| formula | symmetry | system | functional | remark | energy of substitution [eV] |
|---|---|---|---|---|---|
| Sn3SeTe2 | P-3m1 | As substituting for Se, 1 in 4 | TPSS | doubtful: it includes the strain energy of another functional's geometry | 0.88 |
| In6Al2N5P3 | P1 | Co substituting for Al (next to 1 N), 1 in 4 | MACE-MPA-0 (machine-learned potential) | - | 2.00 |
| CuAu-type copper indium sulfide | - | Hg incorporated on the In sublattice, site fraction 1/8 | HSE06 | doubtful: it includes the strain energy of another functional's geometry | 2.04 |
| cesium lead tribromide | #63 | Se incorporated on the Br sublattice (4-fold site), site fraction 1/18 | LDA | doubtful: it includes the strain energy of another functional's geometry | 2.48 |